First-principles data

Sr3Mg7Pt4 (space group C2/m)
functional: r2SCAN
remark: metallic, and in good metals electrons carry most of the heat
K/G: 2.26
v_l: 3.80 km/s
transverse sound velocity: 2.00 km/s
v_m: 2.24 km/s
Θ_D: 235 K
minimum lattice thermal conductivity κ_min: 0.54 W m⁻¹ K⁻¹

La1 S3 Sc2 (space group P-3m1)
functional: r2SCAN
cell volume per atom: 20.1 Å³ per atom